| Crystal | System | Theory | Closest O···Pt contact, O of the molecule to Pt of the surface [Å] | Closest Mo···Pt contact, Mo of the molecule to Pt of the surface [Å] | Precursor Mo height above the top non-hydrogen atom of the undisturbed layer [Å] | Total Bader charge of the adsorbed molecule [e] |
|---|---|---|---|---|---|---|
| pristine Pt(111) | MoO2Cl2 adsorbed on a full inhibitor layer of bis(dimethylamino)dimethylsilane (bound by SiMe2(NMe2)2 → SiC6H17N2* + ½ H2; 1.2 per nm²), lateral cell area: 1.67 nm² | r²SCAN+rVV10 | 2.12 | 2.72 | -2.4 | -0.53 |